First-principles data

Within BLYP, orthorhombic MgInAlO4 in #74 is found to have a hole eff. mass (directional harmonic avg.) of 1.526 m₀.

Within DFT (PBE), monoclinic ordered In0.75Ga0.25P in #8 (under biaxial strain of -0.5% in the (100) plane) is found to have a hole eff. mass (directional harmonic avg.) of 0.145 m₀, a strain energy per atom of 0.580 meV atom⁻¹ and a mean in-plane stress (negative in compression) of -0.703 GPa.

Within r2SCAN meta-GGA, monoclinic ordered AlP0.25As0.75 in #8 is found to have a hole eff. mass (directional harmonic avg.) of 0.361 m₀.

rhombohedral GaLuO3 in #148 was studied in DFT (PBE) (remark: doubtful), where its hole eff. mass (directional harmonic avg.) equals 1.725 m₀.

GeBi2Sb2Te7 in P3m1 (-2.4% biaxial strain in the (0001) plane) was studied in rev-vdW-DF2 (remark: doubtful: the gap is so narrow that the bands may be inverted), where its hole eff. mass (directional harmonic avg.) equals 0.069 m₀.

Within r2SCAN meta-GGA, trigonal Cd4Zn2SSe5 in #156 is found to have a hole eff. mass (directional harmonic avg.) of 0.349 m₀.

Within PBE+D3, tetragonal ordered Ge0.5Si2.5N4 in #82 (under biaxial strain of +3% in the (001) plane) (remark: doubtful) is found to have a hole eff. mass (directional harmonic avg.) of 1.435 m₀.

Si2GeO6 in C2 (+1.2% biaxial strain in the (001) plane) was studied in DFT (PBEsol) (remark: doubtful), where its hole eff. mass (directional harmonic avg.) equals 3.225 m₀.

Within r2SCAN meta-GGA, rhombohedral Zn3InScO6 in #160 (in the unit cell of Zn3InAlO6) is found to have a hole eff. mass (directional harmonic avg.) of 1.122 m₀.

Within r2SCAN meta-GGA, m-ZrO2 (+0.75% axial strain in the [010] direction) (remark: doubtful) is found to have a hole eff. mass (directional harmonic avg.) of 2.966 m₀.

Within DFT (PBE), orthorhombic BaSrHf2O6 in #38 is found to have a hole eff. mass (directional harmonic avg.) of 0.899 m₀.

tetragonal RbScTi2O6 in #121 (at p = 2.5 GPa) was studied in DFT (PBEsol), where its hole eff. mass (directional harmonic avg.) equals 1.060 m₀.

Within DFT (PBEsol), Sc2GaAlO6 in P-6m2 (+1.6% uniaxial strain along [0001], other dimensions held) is found to have a hole eff. mass (directional harmonic avg.) of 1.179 m₀, a strain energy per atom of 2.121 meV atom⁻¹ and a uniaxial tensile stress (negative in compression) of 4.513 GPa.

tetragonal YSc2AlN4 in #119 was studied in DFT (PBE), where its hole eff. mass (directional harmonic avg.) equals 0.346 m₀.

orthorhombic Ca2In2O5 in #46 was studied in DFT (PBEsol) (remark: doubtful), where its hole eff. mass (directional harmonic avg.) equals 0.882 m₀.

monoclinic Hg2ZnTe3 in #5 was studied in GLLB-SC (remark: doubtful), where its hole eff. mass (directional harmonic avg.) equals 0.555 m₀.

Within DFT (PBEsol), corundum-type Lu2S3 (+1% axial strain in the [11-20] direction) is found to have a hole eff. mass (directional harmonic avg.) of 0.480 m₀, a strain energy per atom of 0.479 meV atom⁻¹ and a uniaxial tensile stress (negative in compression) of 0.724 GPa.

monoclinic CuGaW2O8 in #3 was studied in DFT (PBE) (remark: doubtful), where its hole eff. mass (directional harmonic avg.) equals 3.301 m₀.

hexagonal BiAlO3 in #194 (in the unit cell of LuAlO3) was studied in r2SCAN+rVV10, where its hole eff. mass (directional harmonic avg.) equals 1.199 m₀.

Within DFT (PBE), orthorhombic ordered W0.75Mo0.25O3 in #38 (-1.2% axial strain in the [010] direction) (remark: doubtful) is found to have a hole eff. mass (directional harmonic avg.) of 1.655 m₀.

rhombohedral MgZn2In2O6 in #160 (+2.4% biaxial strain parallel to (0001), zero out-of-plane strain) was studied in TPSS (remark: doubtful), where its hole eff. mass (directional harmonic avg.) equals 1.421 m₀.

InGaO3 II (under biaxial strain of -1.5% in the (11-20) plane) was studied in DFT-LDA (remark: doubtful), where its hole eff. mass (directional harmonic avg.) equals 1.528 m₀.

omeiite (OsAs2) in Pnnm (+1% biaxial strain in the (010) plane) was studied in DFT (PBEsol), where its hole eff. mass (directional harmonic avg.) equals 1.164 m₀, its strain energy per atom equals 4.155 meV atom⁻¹ and its mean in-plane stress (negative in compression) equals 3.904 GPa.

Within DFT (PBE), YSc2N3 in Cmcm is found to have a hole eff. mass (directional harmonic avg.) of 0.351 m₀, a Voigt–Reuss–Hill shear modulus of 61.10 GPa and a polycrystalline Young's modulus (Hill) of 161.1 GPa.